Co(0001), with a full layer of H in fcc hollows versus amorphous SiO2 with 4.1 OH per nm², initial uptake of HfCl4 with no inhibitor, precursor at 10 Pa by transition-state theory on rev-vdW-DF2//r²SCAN+rVV10 (no better than guessing on published processes) (remark: this method missed its lab check on sticking probabilities; first steps on ideal surfaces, not a film's selectivity; one patch of a glass that a learned potential made; the limits are for a further step that takes 1 s or no time; the slab has a lower form; this approach missed its lab check on selectivity; uptake on H-covered Co may be too high) -> lower limit of log10 of the uptake rate on H-covered Co over that on SiO2 (150 °C) -23.6, lower limit of log10 of the uptake rate on H-covered Co over that on SiO2 (250 °C) -21.9, lower limit of log10 of the uptake rate on H-covered Co over that on SiO2 (350 °C) -20.4, upper limit of log10 of the uptake rate on H-covered Co over that on SiO2 (150 °C) -11.5, upper limit of log10 of the uptake rate on H-covered Co over that on SiO2 (250 °C) -9.8, upper limit of log10 of the uptake rate on H-covered Co over that on SiO2 (350 °C) -8.3